Calculated properties

Crystal & Symmetry & System & Method & Remark & Mean radial shift ⟨Δr⟩ of the defect's first neighbours (negative if inward) [angstrom] & max. displacement of host atoms [angstrom] \\
\hline
GaAlBi2 & R3m & neutral Bi vacancy (next to 3 Al and 1 Ga), 28-atom cell & r2SCAN meta-GGA & - & -0.842 & 3.051 \\
PuIn3 & Pm-3m, cubic & neutral In vacancy defect (Vac_In), 32-atom cell & GGA-PBEsol & - & -0.035 & 0.060 \\
Mg2Au2Ag & P4/mbm, tetragonal & neutral Mg on the Ag site (Mg_Ag), 30-atom cell & r2SCAN meta-GGA & - & 0.056 & 0.155 \\
Mg2Sc2Au2AgZn & P-4m2, tetragonal & neutral Au on the Zn site (Au_Zn), 32-atom cell & r2SCAN meta-GGA & - & -0.009 & 0.053 \\
Ga3Al3PAs5 & P1, triclinic & neutral Ga on the Al site (Ga_Al) (site 2 of 3), 24-atom cell & r2SCAN meta-GGA & - & 0.003 & 0.005 \\
InGa3P3Sb & Pm, monoclinic & neutral Ga vacancy defect (Vac_Ga) (next to 4 P), 32-atom cell & r2SCAN meta-GGA & - & -0.063 & 0.228 \\
Pd2F5 & P-1, triclinic & neutral F vacancy defect (Vac_F) (site 3 of 5), 28-atom cell & r2SCAN meta-GGA & - & -0.118 & 0.347 \\
Y4CNS2 & P-3m1, trigonal & neutral S on the C site (S_C), 32-atom cell & r2SCAN meta-GGA & - & 0.138 & 0.138 \\
Hf3MoC2Si2 & P3m1, trigonal & neutral Hf vacancy defect (Vac_Hf) (site 3 of 3), 32-atom cell & r2SCAN meta-GGA & - & 0.018 & 0.200 \\
Sc6Sb5Se & C2/m, monoclinic & neutral Sb vacancy defect (Vac_Sb) (site 1 of 3), 36-atom cell & r2SCAN meta-GGA & - & 0.061 & 0.123 \\
Y5Sc3As8 & R-3m, rhombohedral & neutral Y vacancy defect (Vac_Y) (site 2 of 3), 32-atom cell & r2SCAN meta-GGA & - & -0.030 & 0.065 \\
Cd6SSe4Te & Cm, monoclinic & neutral Cd vacancy defect (Vac_Cd) (site 2 of 6), 36-atom cell & r2SCAN meta-GGA & - & -0.187 & 0.395 \\
RuRhPtAl3 & Amm2, orthorhombic & neutral Al vacancy defect (Vac_Al) (next to 6 Al, 2 Pt, 2 Rh and 4 Ru), 24-atom cell & r2SCAN meta-GGA & - & -0.013 & 0.061 \\
La2Pd4Ga3Al & P-4m2 & neutral Ga vacancy (4-fold site), 30-atom cell & r2SCAN meta-GGA & - & -0.180 & 0.186 \\
Hf2Co6B & P4/mmm, tetragonal & neutral Hf on the Co site (Hf_Co) (13-fold site), 36-atom cell & r2SCAN meta-GGA & - & 0.070 & 0.190 \\
SrCoSeO6 & P312, trigonal & neutral O vacancy defect (Vac_O), 27-atom cell & r2SCAN meta-GGA & - & 0.253 & 0.317 \\
La2MnPt3As4 & P-4m2, tetragonal & neutral Pt vacancy defect (Vac_Pt) (4-fold site), 30-atom cell & GGA-PBEsol & not the ground state & -0.086 & 0.087 \\
Nb4SnC2S & P-6m2, hexagonal & neutral C on the S site (C_S), 32-atom cell & r2SCAN meta-GGA & - & -0.182 & 0.183 \\
Ba3CaFe2O9 & P-3m1, trigonal & neutral Ca on the Fe site (Ca_Fe), 30-atom cell & r2SCAN meta-GGA & - & 0.279 & 0.311 \\
Sn3Si13 & R3m, rhombohedral & neutral Si vacancy defect (Vac_Si) (site 1 of 13), 48-atom cell & r2SCAN meta-GGA & - & -0.355 & 0.430 \\
BaCa2As2O8 & R-3, rhombohedral & neutral As vacancy defect (Vac_As), 26-atom cell & r2SCAN meta-GGA & doubtful: the cell, or its vacuum, may be too small for this result & 0.746 & 1.309 \\
Sc3O & P6322 & neutral Sc vacancy, 24-atom cell & r2SCAN meta-GGA & - & 0.191 & 0.201 \\
In2NP & Cm, monoclinic & neutral P vacancy defect (Vac_P) (site 2 of 3), 36-atom cell & r2SCAN meta-GGA & - & -0.141 & 0.441 \\
Al5P3Sb2 & Imm2, orthorhombic & neutral Al on the P site (Al_P) (site 2 of 2), 50-atom cell & r2SCAN meta-GGA & - & 0.143 & 0.221 \\